Compound & Symmetry & Method & Electron occupation of the 3p subshell per sulfur atom & Band center ε_3p − E_VBM of occupied S states [eV] \\
\hline
C24H12N2S2 & P-1 & r2SCAN+rVV10 & 3.6 & -3.74 \\